The point defect $\mathrm{Os_{Hf}}$ in monoclinic hafnia (P2$_1$/c) (charge +2, spin 1, about C1 symmetry, nucleus: Hf with 7 O at 2.02 to 2.23 Å, 3.44 Å from the atom with the most spin) was studied in DD-PBE0 on HSE06 geometries (remark: hardly checked against measurements for such a metal; the isotropic part lacks core polarization), where its isotropic ¹⁷⁷Hf hyperfine coupling a equals 8.43 MHz and its axial ¹⁷⁷Hf hyperfine coupling b (A∥ = a + 2b) equals 0.88 MHz.